Crystal; Space group; Method; Result
hexagonal Pd2YSi; P63/mmc; PET-MAD-S 1.6 (machine-learned potential); "C44 52.70 GPa; Poisson's ratio (Voigt–Reuss–Hill average) 0.321; aggregate compressional wave velocity V_P 5.152 km/s; polycrystalline shear wave velocity 2.645 km/s; Debye temperature from elastic constants 336.8 K"
trigonal Mg2SeI2; P-3m1; SevenNet-l3i5+D3(BJ) (machine-learned potential); "C44 3.24 GPa; Poisson's ratio (Voigt–Reuss–Hill average) 0.299"